aqueous Ge-Si scission with NH₂O⁻ as the etching species (GeH(SiH₃)(OH)-SiH₃ cluster for SiGe), adduct-free direct pathway, 1 M etchant, 3 added explicit waters; r2SCAN-D4/SMD//B3LYP-D4 (remark: this method missed its lab check; no saddle was found, so a constrained structure stands in for it); ΔG(TS1) vs. separated reactants (Ge-O forms, Ge-Si breaks, 25 °C) 89.6 kJ/mol
aqueous Si–N hydrolysis of the Si(NH₂)₂(OH)-NHSiH₃ cluster model of SiN_x with water as the attacking species, +6 explicit H2O, pure H2O, associative; ωB97M-V/C-PCM//B3LYP-D4 (remark: this method missed its lab check; in ωB97M-V/SMD it lies below a neighboring minimum, so is no barrier from that side); G_rel of the 1st TS (forming Si–O bond, 25 °C, zero at separated reactants) 57.7 kJ/mol; Gibbs free energy change from the isolated reactants to the second transition state (hydrogen transfer) at 25 °C 53.9 kJ/mol; ΔG‡ of TS3 (step with 2 H transfers) with respect to the separated reactants at 25 °C 50.0 kJ/mol; free energy ΔG at 25 °C of transition state 5 (transfer of hydrogen) relative to the free reactants 35.2 kJ/mol; ΔG(isolated reactants → TS6) at 25 °C with the Si-N bond breaking in TS6 25.0 kJ/mol
Si-Si bond cleavage in Si(SiH₃)F₂-SiH₃ (a cluster model of silicon) by OH⁻ in aqueous solution, 1 extra explicit H2O, etchant concentration 1 mol/L, stepwise via adduct; ωB97M-V/C-PCM//B3LYP-D4 (remark: this method missed its lab check; no saddle was found, so a constrained structure stands in for it; in ωB97M-V/SMD it lies below a neighboring minimum, so is no barrier from that side; with so few waters the separated reactants lie too high, so the etchant seems too reactive); free energy of TS1 (Si–O formation with H transfer) relative to the isolated reactants at 25 °C 27.3 kJ/mol
the aqueous cleavage of the Si-H bond of Si(SiH3)F2-H (a cluster model of silicon) by NH2O⁻, 3 further explicit waters, etchant at 1 mol/L, associative path; LC-ωPBE-D3(BJ)/SMD//B3LYP-D4 (remark: this method missed its lab check; in ωB97M-V/SMD it lies below a neighboring minimum, so is no barrier from that side); free energy of TS1 (Si–O formation with H transfer) relative to the isolated reactants at 25 °C 25.7 kJ/mol
the aqueous cleavage of the Ge-Ge bond of GeH-Ge at a corner of a ten-atom cage cut from germanium and capped with H, as on a (111) face (a cluster model of germanium) by F⁻, 3 further explicit waters, etchant at 1 mol/L, direct path with no adduct; PBE0-D3(BJ)/SMD//B3LYP-D4 (remark: this method missed its lab check; no saddle was found, so a constrained structure stands in for it); G_rel of the first TS (Ge-F forming, Ge-Ge breaking) at 25 °C, referenced to the free reactants 157.0 kJ/mol
oxidative attack of ClO⁻ on the Si–Si bond of the SiHF₂–SiH₃ cluster model of Si in water, 3 extra explicit H2O, [etchant] = 1 M, multistep oxidation pathway; DLPNO-CCSD(T)/CBS//B3LYP-D4 plus ωB97M-V/SMD solvation (remark: this method missed its lab check; the vibrations don't confirm a saddle); G_rel of the 1st TS (forming Si–O bond, 25 °C, zero at separated reactants) 37.1 kJ/mol
Si-C scission of SiF₃-CH₂F by HF₂⁻ in water, modelling a low-k film before or after plasma exposure, 3 additional explicit H₂O, etchant at 1 mol L⁻¹, associative reaction path; ωB97M-V/C-PCM//B3LYP-D4 (remark: this method missed its lab check; no saddle was found, so a constrained structure stands in for it); free energy of TS1 (Si–F formation with H transfer) relative to the isolated reactants at 25 °C 34.1 kJ/mol
attack of OH⁻, accompanied by N(CH₃)₄⁺, that cleaves the Ge–Si bond of Ge(SiH₃)₃-SiH₃ (a molecular model of SiGe) in water, 3 additional explicit water molecules, 1 M preassociated etchant, direct pathway without adduct formation; r2SCAN-D4/SMD//B3LYP-D4 (remark: this method missed its lab check; in ωB97M-V/SMD it lies below a neighboring minimum, so is no barrier from that side); ΔG(TS1) vs. separated reactants (Ge-O forms, Ge-Si breaks, 25 °C) 119.7 kJ/mol